Calculated properties

monoclinic HgN₆ (mercury nitride) (C2), same cell size and shape as ZnN₆
functional: HSE06
lowest zone-center optical phonon frequency (negative if imaginary): -41.77 cm^-1

MgMoBr6 (R-3)
functional: r2SCAN
lowest zone-center optical phonon frequency (negative if imaginary): 67.94 cm^-1

rhombohedral LaCaAsS (R3m)
functional: r2SCAN+D3(BJ)
lowest zone-center optical phonon frequency (negative if imaginary): 119.5 cm^-1

BaFeAsO6 (P312)
functional: PBEsol
remark: not the ground state
lowest zone-center optical phonon frequency (negative if imaginary): 94.24 cm^-1

orthorhombic Cu₂PtNiSr₄P₄ (Imm2), +2% biaxial strain in (001), no Poisson relaxation
functional: MACE-MPA-0 (machine-learned potential)
lowest zone-center optical phonon frequency (negative if imaginary): 62.24 cm^-1

tetragonal InScAl₂Sb₄ (indium scandium aluminum antimonide) (I-4)
functional: PET-OMat-S (machine-learned potential)
lowest zone-center optical phonon frequency (negative if imaginary): 47.61 cm^-1

rhombohedral PbGe₃Si₂N₈ (R3m)
functional: PET-OMat-S (machine-learned potential)
lowest zone-center optical phonon frequency (negative if imaginary): 135.9 cm^-1
average κL at 300 K: 10.44 W/m·K
κL (⊥ c, 300 K): 9.623 W/m·K
lattice thermal conductivity in the c direction at 300 K: 12.08 W/m·K
mean κ_lat of the monoisotopic crystal at T = 300 K: 10.65 W/m·K

monoclinic MgAu₂SiO₄ (C2/m)
functional: r2SCAN+D3(BJ)
lowest zone-center optical phonon frequency (negative if imaginary): 77.43 cm^-1